Computed values

We ran r2SCAN+rVV10 on an orthorhombic (Pca2_1) Hf0.5Zr0.5O2(001) ferroelectric capacitor with W(110) electrodes at zero bias (8 cation planes thick, ordered alloy, bcc W strained to fit the film, single domain, polarization counted from cubic fluorite, with Ge in place of all the outermost cations at its top interface, polarized away from the top interface, at the interface that the polarization points toward) (remark: not checked against measurements; an interface reacted) and found that its number of contacts from film O to electrode W, normalized by interface area is 8.8 per nm², its shortest O(film)–W(electrode) distance is 2.01 Å, its mean contact distance between the film's oxygen and the electrode's tungsten atoms is 2.08 Å, its number of contacts from film Zr to electrode W, normalized by interface area is 15.1 per nm², its shortest Zr(film)–W(electrode) distance is 2.86 Å and its mean contact distance between the film's zirconium and the electrode's tungsten atoms is 3.29 Å. When a shorted capacitor of polar (Pca21) HfO2 (001) between W(110) electrodes (8 cation planes thick, bcc W strained to fit the film, abrupt single-domain model, polarization counted from cubic fluorite, with 1 O added for each outermost cation at its top interface, polarized toward the top interface, at the interface that the polarization points away from) is calculated with r2SCAN+rVV10 (remark: not checked against measurements), the number of contacts from film O to electrode W, normalized by interface area is 19.1 per nm², the shortest O(film)–W(electrode) distance is 2.06 Å, the mean contact distance between the film's oxygen and the electrode's tungsten atoms is 2.18 Å, the number of contacts from film Hf to electrode W, normalized by interface area is 29.3 per nm², the shortest Hf(film)–W(electrode) distance is 2.92 Å and the mean contact distance between the film's hafnium and the electrode's tungsten atoms is 3.45 Å.